Relaxed structures from a DFT study of Be on Si's site at the perfect screw dislocation in Si (Fd-3m)

They can include metastable forms and reference structures, such as a clean host or a free molecule. Learned potentials proposed many of the starting structures, and made any amorphous part.

The defect in the dipole's cell (BeSi575), relaxed in r2SCAN:
576
Lattice="20.3435 -18.8596 1.9249 19.8426 18.8596 -1.9245 0 0 15.3992" pbc="T T T"
Si 28.892 9.809 -0.963
Si 13.282 8.97 -0.686
Si 26.658 9.066 -0.744
Si 24.445 5.913 -0.557
Si 13.278 6.614 -0.624
Si 15.504 9.773 -0.553
Si 24.412 13.001 -0.58
Si 17.763 5.873 -0.464
Si 19.983 6.676 -0.459
Si 19.973 9.032 -0.499
Si 22.198 9.828 -0.543
Si 15.503 12.131 -0.517
Si 22.191 12.19 -0.488
Si 17.722 12.93 -0.446
Si 17.791 3.519 -0.323
Si 17.701 15.286 -0.313
Si 19.913 16.099 -0.293
Si 15.731 0.364 -0.026
Si 22.29 0.407 -0.029
Si 39.065 0.383 0.009
Si 19.853 18.453 -0.045
Si 13.566 -0.451 0.052
Si 26.624 -0.13 0.094
Si 5.596 0.441 0.081
Si 28.814 0.559 0.302
Si 24.639 -3.448 0.429
Si 13.5 -2.811 0.363
Si 5.487 2.788 0.361
Si 34.532 3.471 0.387
Si 32.313 2.653 0.505
Si 11.316 -3.702 0.644
Si 26.817 -2.541 0.623
Si 7.717 3.516 0.611
Si 11.305 -6.022 0.717
Si 7.709 5.893 0.709
Si 30.021 6.658 0.834
Si 29.139 -9.012 0.928
Si 29.135 -6.641 0.854
Si 30.021 9.02 0.914
Si 9.054 -6.691 1.039
Si 9.922 9.03 0.978
Si 27.771 5.982 1.147
Si 9.923 6.663 1.054
Si 31.356 -5.887 1.194
Si 27.76 3.654 1.208
Si 12.16 9.768 1.195
Si 25.547 9.836 1.229
Si 31.347 -3.513 1.296
Si 14.407 5.846 1.347
Si 25.544 12.204 1.295
Si 6.761 -2.667 1.378
Si 25.634 2.624 1.375
Si 12.201 2.682 1.352
Si 16.631 6.644 1.436
Si 23.331 6.673 1.386
Si 16.624 9 1.389
Si 23.324 9.04 1.363
Si 18.847 9.801 1.427
Si 14.379 12.915 1.396
Si 4.544 -3.493 1.498
Si 33.583 -2.798 1.536
Si 14.423 3.488 1.493
Si 21.104 5.889 1.471
Si 18.838 12.157 1.473
Si 21.058 12.958 1.46
Si 10.282 -0.55 1.605
Si 18.915 2.729 1.634
Si 21.13 3.533 1.602
Si 21.029 15.314 1.604
Si 33.475 -0.453 1.81
Si 23.425 -0.337 1.923
Si 2.199 0.415 1.907
Si 12.4 0.356 1.886
Si 18.984 0.379 1.908
Si 35.701 0.36 1.909
Si 16.776 -0.432 1.958
Si 6.675 -0.339 2.029
Be 25.455 0.329 1.996
Si 19.162 -16.122 2.18
Si 21.372 -15.304 2.203
Si 21.275 -3.537 2.224
Si 16.827 -2.785 2.192
Si 21.351 -12.947 2.336
Si 19.084 -6.7 2.345
Si 14.615 -3.589 2.294
Si 23.464 -2.687 2.288
Si 35.661 2.704 2.262
Si 4.362 3.578 2.287
Si 16.885 -12.22 2.373
Si 23.568 -12.14 2.413
Si 16.875 -9.862 2.425
Si 23.567 -9.779 2.448
Si 19.096 -9.056 2.386
Si 14.628 -5.945 2.423
Si 21.299 -5.89 2.362
Si 14.662 -13.025 2.46
Si 25.789 -6.607 2.528
Si 10.151 -2.775 2.512
Si 31.15 3.471 2.548
Si 12.413 -9.095 2.62
Si 25.784 -8.968 2.588
Si 12.413 -6.745 2.629
Si 28.028 -3.45 2.61
Si 28.02 -5.831 2.718
Si 8.812 2.872 2.657
Si 31.154 5.837 2.687
Si 28.779 0.534 2.828
Si 8.708 0.565 2.933
Si 28.89 9.814 2.892
Si 7.933 -5.874 3.031
Si 11.056 5.858 3.047
Si 32.505 -6.741 3.115
Si 28.902 2.844 3.065
Si 26.668 6.68 3.132
Si 26.661 9.047 3.128
Si 7.944 -3.503 3.153
Si 30.247 -2.759 3.244
Si 11.059 3.489 3.186
Si 13.282 6.639 3.231
Si 13.275 9.001 3.17
Si 24.469 5.828 3.266
Si 19.97 9.024 3.348
Si 15.503 9.781 3.298
Si 22.195 9.818 3.299
Si 15.495 12.138 3.332
Si 24.408 12.99 3.258
Si 24.499 3.419 3.366
Si 17.755 5.864 3.383
Si 19.978 6.666 3.385
Si 22.189 12.181 3.357
Si 17.716 12.938 3.406
Si 34.712 -3.589 3.452
Si 3.394 -2.723 3.481
Si 15.561 2.697 3.475
Si 22.254 2.721 3.533
Si 17.779 3.508 3.52
Si 17.694 15.295 3.541
Si 36.925 -2.786 3.552
Si 19.906 16.103 3.563
Si 26.723 -0.396 3.668
Si 3.242 -0.381 3.821
Si 36.876 -0.432 3.783
Si 15.6 0.355 3.833
Si 22.281 0.37 3.818
Si 39.084 0.382 3.834
Si 19.834 18.454 3.83
Si 13.374 -0.458 3.934
Si 20.089 -0.413 3.866
Si 5.406 0.437 3.9
Si 32.505 0.356 3.86
Si 22.497 -16.093 4.102
Si 18.035 -15.346 4.138
Si 17.941 -3.574 4.134
Si 20.148 -2.762 4.116
Si 30.386 -0.538 4.146
Si 13.485 -2.804 4.212
Si 5.473 2.797 4.213
Si 34.522 3.486 4.248
Si 18.01 -12.988 4.277
Si 24.688 -12.926 4.34
Si 20.229 -12.178 4.27
Si 20.221 -9.82 4.313
Si 15.75 -6.73 4.336
Si 22.436 -6.653 4.309
Si 17.966 -5.928 4.264
Si 24.64 -3.474 4.252
Si 13.54 -12.247 4.431
Si 15.755 -9.086 4.366
Si 22.442 -9.013 4.359
Si 24.656 -5.839 4.412
Si 26.861 -2.657 4.419
Si 32.3 2.679 4.383
Si 26.91 -12.141 4.512
Si 13.537 -9.894 4.499
Si 26.91 -9.784 4.528
Si 11.254 -3.53 4.459
Si 7.657 3.69 4.497
Si 11.262 -5.907 4.554
Si 7.668 6.011 4.575
Si 29.143 -6.667 4.706
Si 30.02 6.642 4.677
Si 29.137 -9.029 4.773
Si 9.926 9.037 4.831
Si 30.019 9.006 4.757
Si 9.046 -6.679 4.897
Si 9.919 6.677 4.9
Si 31.399 -6.015 5.028
Si 27.807 5.866 5.019
Si 31.413 -3.697 5.104
Si 27.813 3.491 5.11
Si 12.157 9.781 5.074
Si 25.534 9.852 5.071
Si 25.53 12.211 5.144
Si 6.771 -2.699 5.197
Si 12.21 2.654 5.231
Si 14.405 5.834 5.195
Si 23.335 6.643 5.208
Si 16.624 8.998 5.236
Si 23.326 9.02 5.192
Si 4.55 -3.509 5.335
Si 25.593 2.73 5.345
Si 14.431 3.471 5.346
Si 21.104 5.883 5.31
Si 16.63 6.639 5.285
Si 18.849 9.799 5.273
Si 18.841 12.158 5.318
Si 14.381 12.915 5.256
Si 21.064 12.962 5.305
Si 33.599 -2.81 5.384
Si 21.129 3.527 5.44
Si 21.04 15.321 5.448
Si 8.688 0.535 5.455
Si 18.91 2.726 5.474
Si 33.669 -0.452 5.693
Si 6.571 -0.373 5.733
Si 18.958 0.377 5.735
Si 25.706 0.39 5.652
Si 16.769 -0.437 5.763
Si 23.465 -0.381 5.756
Si 2.197 0.413 5.806
Si 35.834 0.36 5.769
Si 12.296 0.326 5.881
Si 19.169 -16.126 6.025
Si 21.379 -15.314 6.049
Si 16.817 -2.787 6.033
Si 14.608 -3.596 6.14
Si 21.285 -3.531 6.072
Si 23.502 -2.72 6.129
Si 35.679 2.701 6.103
Si 4.359 3.576 6.144
Si 21.355 -12.957 6.184
Si 16.885 -12.213 6.226
Si 19.098 -9.051 6.239
Si 19.089 -6.695 6.198
Si 21.308 -5.887 6.212
Si 14.664 -13.017 6.321
Si 23.573 -12.152 6.263
Si 16.877 -9.856 6.277
Si 23.565 -9.795 6.297
Si 14.626 -5.951 6.264
Si 12.406 -9.094 6.442
Si 25.79 -9.009 6.432
Si 12.404 -6.737 6.432
Si 25.784 -6.646 6.371
Si 28.014 -3.508 6.435
Si 8.819 2.76 6.365
Si 31.126 3.476 6.427
Si 10.16 -2.885 6.505
Si 31.137 5.845 6.545
Si 28.011 -5.868 6.57
Si 30.364 -0.579 6.662
Si 28.891 9.808 6.736
Si 10.262 -0.578 6.782
Si 7.915 -5.871 6.888
Si 30.26 -2.884 6.948
Si 11.037 5.858 6.893
Si 26.656 6.714 6.94
Si 32.501 -6.724 7.014
Si 7.913 -3.503 7.031
Si 11.026 3.487 7.009
Si 13.28 8.97 7.016
Si 26.657 9.063 6.954
Si 28.917 2.749 7.063
Si 24.445 5.902 7.141
Si 13.277 6.615 7.077
Si 15.502 9.773 7.148
Si 22.203 9.816 7.138
Si 24.413 12.998 7.116
Si 17.765 5.871 7.231
Si 19.988 6.669 7.233
Si 19.977 9.027 7.194
Si 15.5 12.13 7.184
Si 22.193 12.182 7.2
Si 34.71 -3.591 7.309
Si 3.414 -2.724 7.323
Si 15.58 2.706 7.331
Si 24.456 3.545 7.258
Si 17.721 12.93 7.254
Si 36.921 -2.785 7.414
Si 22.241 2.753 7.387
Si 17.794 3.518 7.371
Si 17.7 15.286 7.389
Si 19.913 16.099 7.408
Si 32.398 0.321 7.563
Si 22.287 0.402 7.633
Si 3.373 -0.379 7.679
Si 20.078 -0.406 7.687
Si 26.662 -0.377 7.72
Si 36.878 -0.435 7.683
Si 15.728 0.364 7.676
Si 39.067 0.384 7.71
Si 19.855 18.453 7.656
Si 13.564 -0.451 7.753
Si 5.596 0.442 7.781
Si 22.491 -16.092 7.963
Si 18.045 -15.34 7.983
Si 17.939 -3.565 7.979
Si 20.15 -2.755 7.959
Si 28.783 0.529 7.987
Si 18.016 -12.985 8.124
Si 20.233 -12.178 8.116
Si 17.962 -5.921 8.112
Si 24.644 -3.502 8.11
Si 13.499 -2.811 8.064
Si 5.487 2.788 8.062
Si 34.53 3.47 8.085
Si 24.69 -12.926 8.201
Si 20.223 -9.822 8.161
Si 15.751 -9.083 8.217
Si 22.443 -9.016 8.207
Si 15.743 -6.725 8.186
Si 22.436 -6.66 8.159
Si 32.311 2.647 8.203
Si 13.526 -12.233 8.284
Si 13.523 -9.868 8.346
Si 24.658 -5.859 8.256
Si 11.315 -3.703 8.344
Si 26.867 -2.694 8.263
Si 7.716 3.517 8.312
Si 26.904 -12.122 8.411
Si 26.906 -9.771 8.407
Si 11.304 -6.023 8.417
Si 7.708 5.894 8.411
Si 30.018 6.667 8.535
Si 29.142 -9.027 8.632
Si 29.142 -6.664 8.561
Si 30.023 9.026 8.613
Si 9.053 -6.692 8.738
Si 9.918 9.037 8.69
Si 9.921 6.668 8.761
Si 31.359 -5.898 8.895
Si 27.755 3.681 8.928
Si 27.766 5.999 8.854
Si 12.159 9.768 8.9
Si 25.547 9.841 8.927
Si 31.354 -3.524 8.991
Si 14.409 5.847 9.046
Si 25.545 12.206 8.993
Si 6.761 -2.668 9.076
Si 12.202 2.683 9.052
Si 16.634 6.643 9.134
Si 23.325 6.698 9.074
Si 16.627 9 9.086
Si 23.32 9.054 9.054
Si 18.85 9.798 9.122
Si 14.377 12.914 9.099
Si 4.544 -3.495 9.196
Si 33.586 -2.802 9.236
Si 25.569 2.788 9.197
Si 14.424 3.489 9.191
Si 21.106 5.895 9.167
Si 18.84 12.155 9.17
Si 21.061 12.953 9.153
Si 10.281 -0.549 9.304
Si 18.914 2.732 9.331
Si 21.127 3.539 9.301
Si 21.031 15.31 9.3
Si 33.48 -0.457 9.509
Si 23.334 -0.379 9.623
Si 2.2 0.416 9.607
Si 12.398 0.358 9.586
Si 18.986 0.383 9.607
Si 25.5 0.437 9.554
Si 35.705 0.359 9.609
Si 16.779 -0.431 9.657
Si 6.675 -0.34 9.728
Si 19.162 -16.123 9.879
Si 21.372 -15.305 9.903
Si 21.277 -3.536 9.918
Si 16.829 -2.784 9.892
Si 21.35 -12.949 10.036
Si 19.087 -6.698 10.044
Si 14.617 -3.588 9.994
Si 23.488 -2.719 9.969
Si 35.663 2.704 9.959
Si 4.363 3.58 9.988
Si 16.884 -12.22 10.072
Si 23.567 -12.143 10.113
Si 16.876 -9.861 10.125
Si 23.565 -9.784 10.149
Si 19.097 -9.055 10.086
Si 14.63 -5.943 10.122
Si 21.305 -5.89 10.058
Si 14.661 -13.026 10.159
Si 25.788 -6.618 10.229
Si 10.151 -2.774 10.212
Si 31.161 3.482 10.245
Si 12.414 -9.091 10.319
Si 25.784 -8.973 10.289
Si 12.415 -6.743 10.329
Si 28.035 -3.479 10.309
Si 28.022 -5.846 10.423
Si 8.812 2.872 10.357
Si 31.158 5.847 10.385
Si 28.805 0.566 10.508
Si 8.708 0.565 10.632
Si 28.894 9.827 10.592
Si 7.933 -5.871 10.73
Si 11.057 5.858 10.749
Si 32.502 -6.741 10.82
Si 28.913 2.872 10.77
Si 26.666 6.712 10.839
Si 26.665 9.069 10.832
Si 7.944 -3.501 10.852
Si 30.248 -2.764 10.934
Si 11.06 3.49 10.886
Si 13.284 6.639 10.932
Si 13.277 9.002 10.871
Si 24.439 5.936 10.998
Si 19.971 9.027 11.046
Si 15.505 9.78 10.998
Si 22.194 9.826 10.998
Si 15.497 12.137 11.033
Si 24.409 12.992 10.958
Si 24.45 3.587 11.108
Si 17.756 5.866 11.081
Si 19.978 6.671 11.084
Si 22.189 12.185 11.055
Si 17.718 12.936 11.104
Si 34.708 -3.59 11.156
Si 3.395 -2.724 11.179
Si 15.562 2.698 11.173
Si 22.244 2.767 11.248
Si 17.78 3.51 11.22
Si 17.694 15.293 11.241
Si 36.923 -2.787 11.255
Si 19.908 16.1 11.261
Si 26.77 -0.318 11.434
Si 3.243 -0.382 11.521
Si 36.878 -0.432 11.483
Si 15.601 0.356 11.531
Si 22.292 0.42 11.537
Si 39.085 0.382 11.535
Si 19.835 18.453 11.529
Si 13.376 -0.457 11.632
Si 20.101 -0.398 11.563
Si 5.406 0.437 11.6
Si 32.505 0.358 11.554
Si 22.497 -16.092 11.802
Si 18.037 -15.345 11.837
Si 17.951 -3.566 11.832
Si 20.163 -2.749 11.814
Si 30.384 -0.54 11.834
Si 13.487 -2.802 11.911
Si 5.473 2.798 11.913
Si 34.53 3.49 11.944
Si 18.011 -12.987 11.976
Si 24.689 -12.924 12.042
Si 20.23 -12.176 11.97
Si 20.223 -9.818 12.013
Si 15.755 -6.724 12.035
Si 22.438 -6.649 12.009
Si 17.973 -5.921 11.963
Si 24.634 -3.47 11.961
Si 13.544 -12.241 12.129
Si 15.759 -9.081 12.065
Si 22.444 -9.009 12.058
Si 24.658 -5.833 12.108
Si 26.85 -2.637 12.086
Si 32.311 2.684 12.077
Si 26.909 -12.137 12.216
Si 13.541 -9.888 12.198
Si 26.908 -9.778 12.233
Si 11.256 -3.526 12.158
Si 7.657 3.691 12.197
Si 11.265 -5.901 12.253
Si 7.669 6.012 12.275
Si 29.13 -6.639 12.426
Si 30.026 6.652 12.375
Si 29.129 -9.01 12.488
Si 9.925 9.042 12.532
Si 30.022 9.014 12.456
Si 9.05 -6.67 12.597
Si 9.92 6.68 12.601
Si 31.393 -6.008 12.733
Si 27.811 5.882 12.716
Si 31.398 -3.69 12.809
Si 27.821 3.508 12.816
Si 12.158 9.785 12.774
Si 25.532 9.864 12.777
Si 25.531 12.219 12.848
Si 6.771 -2.699 12.897
Si 12.212 2.652 12.93
Si 14.408 5.834 12.894
Si 23.316 6.698 12.935
Si 16.627 8.998 12.936
Si 23.315 9.056 12.911
Si 4.551 -3.509 13.035
Si 25.575 2.812 13.025
Si 14.432 3.471 13.046
Si 21.096 5.901 13.019
Si 16.632 6.639 12.986
Si 18.85 9.8 12.973
Si 18.843 12.158 13.018
Si 14.382 12.917 12.956
Si 21.065 12.961 13.007
Si 33.59 -2.808 13.087
Si 21.041 15.32 13.148
Si 8.688 0.535 13.154
Si 18.906 2.734 13.179
Si 21.118 3.548 13.152
Si 6.571 -0.373 13.432
Si 33.665 -0.45 13.391
Si 18.965 0.383 13.435
Si 25.678 0.487 13.379
Si 16.775 -0.433 13.459
Si 23.458 -0.35 13.477
Si 2.198 0.413 13.505
Si 35.832 0.362 13.467
Si 12.297 0.326 13.58
Si 19.17 -16.125 13.725
Si 21.38 -15.311 13.749
Si 16.823 -2.783 13.732
Si 14.612 -3.592 13.838
Si 21.291 -3.517 13.775
Si 23.505 -2.691 13.832
Si 35.681 2.703 13.803
Si 4.359 3.578 13.843
Si 21.357 -12.953 13.884
Si 16.889 -12.209 13.925
Si 19.102 -9.044 13.938
Si 19.095 -6.687 13.898
Si 21.314 -5.874 13.911
Si 14.668 -13.013 14.019
Si 23.575 -12.145 13.964
Si 16.881 -9.851 13.977
Si 23.566 -9.785 13.999
Si 14.63 -5.947 13.963
Si 12.409 -9.089 14.141
Si 25.79 -8.993 14.135
Si 12.407 -6.732 14.13
Si 25.78 -6.623 14.077
Si 8.82 2.759 14.064
Si 31.152 3.491 14.114
Si 27.97 -3.397 14.166
Si 10.161 -2.883 14.204
Si 31.148 5.856 14.241
Si 27.985 -5.798 14.286
Si 30.362 -0.564 14.35
Si 10.263 -0.577 14.482
Si 7.917 -5.867 14.589
Si 11.04 5.854 14.589
Si 26.658 6.714 14.641
Si 32.5 -6.719 14.715
Si 7.914 -3.5 14.732
Si 30.247 -2.862 14.654
Si 11.028 3.484 14.707
Si 28.958 2.766 14.752
Si 34.706 -3.589 15.008
Si 3.414 -2.725 15.022
Si 15.579 2.706 15.033
Si 24.456 3.551 14.968
Si 36.919 -2.784 15.113
Si 22.238 2.754 15.086
Si 32.396 0.33 15.26
Si 3.373 -0.379 15.379
Si 20.083 -0.399 15.388
Si 36.875 -0.434 15.381
Si 22.492 -16.091 15.663
Si 18.047 -15.337 15.683
Si 17.942 -3.561 15.679
Si 20.153 -2.748 15.663
Si 18.019 -12.982 15.824
Si 20.236 -12.172 15.816
Si 17.964 -5.917 15.812
Si 24.691 -12.923 15.9
Si 20.228 -9.814 15.861
Si 15.754 -9.079 15.916
Si 22.448 -9.002 15.907
Si 15.746 -6.722 15.886
Si 22.442 -6.64 15.862
Si 13.535 -12.225 15.982
Si 13.527 -9.863 16.046
Si 24.662 -5.822 15.964
Si 26.904 -12.118 16.11
Si 26.907 -9.764 16.105
